First-principles data

At the r²SCAN+rVV10 level, the (100) facet of NbCa4Li10NaSi4S20 (I222) (remark: from the mean of two faces 0.3 eV apart) shows a χ (semilocal DFT) of 4.75 eV and an ionization energy (IE) calculated with a semilocal XC functional of 6.59 eV. At the r²SCAN+rVV10 level, the (20-21) facet of TeS (P3_121) shows a surface formation energy of 0.22 J m-2. At the r²SCAN level, the (0001) facet of Ga2Li3N3 (P3m1) (remark: may be polar) shows a surface formation energy of 0.81 J m-2. At the r²SCAN level, Ga4NiSm (Cmcm) (remark: 4f moments left out) shows a magnetic moment of 0.00 Bohr magnetons per atom. According to the study of adsorption in HSE06 (starting from r²SCAN's structures), the (110) facet of In15HgO24 (P2/c) has an energy of hydrogen adsorption with the Heyd–Scuseria–Ernzerhof (HSE06) functional of -2.92 eV. According to HSE06, NH4Cd2ClF4 (Pnma) has a theoretical Eg^dir of 4.59 eV and a theoretical SOC-corrected band gap of 4.55 eV. At the r²SCAN+rVV10 level, the (113) facet of Mo3TeS5 (Cmc2_1) (remark: may be polar) shows a surface formation energy of 1.13 J m-2. At the r²SCAN+U level, dicobalt trioxide (C2/m) shows a magnetic moment of 0.00 Bohr magnetons per atom. At the PBE0 level, CsK2B6O10Br (Cm) shows a mean atomic volume of 13.7 Å3/atom. At the r²SCAN level, SnZr (P4/mmm) shows a theoretical energy gap of 0.00 eV. According to r²SCAN, InTlCl2 (P2_13) has an E_form of -1.05 eV/atom. According to r²SCAN, cubic dizirconium carbide (Fd-3m) has an area-weighted mean surface energy from the Wulff construction of 1.98 J m-2, a largest {hkl} Wulff area fraction of 66 %, a Wulff shape flatness of 1, an equilibrium crystal shape (ECS) elongation of 1, an equilibrium crystal shape (ECS) sphericity Ψ of 0.90 and an energy of formation of a 5 nm nanocrystal of -0.454 eV/atom. According to r²SCAN+rVV10, ZnPdB2O6 (P2_1/c) has a magnetic moment of 0.00 Bohr magnetons per atom. At the r²SCAN level, Ir3Au2B2 (P63/mmc) shows an E_form of -0.10 eV/atom. According to r²SCAN+rVV10, Pb3Zr2TiO12 (P2/c) has a theoretical energy gap of 2.28 eV. According to r²SCAN, the (116) facet of titanium disilicide (I4_1/amd) has a r2SCAN E_ads(H2, molecular) of -0.45 eV.